compound & space group & system & method & remark & result \\
\hline
PtIn2 & Fm-3m & +3% shear strain between [110] and [001] & N12 & without LO-TO splitting & highest-frequency Γ mode without LO–TO splitting 140 1/cm \\
YCu4Ag & #216 & on the lattice of YPd4Ag & optB86b-vdW & - & N(E) within ~0.2 eV of EF 0.661 states/eV per atom \\
Tl2HfCl2Br4 & #12 & - & DFT-PBEsol & without LO-TO splitting & highest-frequency Γ mode without LO–TO splitting 296 1/cm \\
Pd2B & #58 & -1% uniaxial strain along [001] & PBEsol+SOC & - & calculated E_gap 0.0 eV \\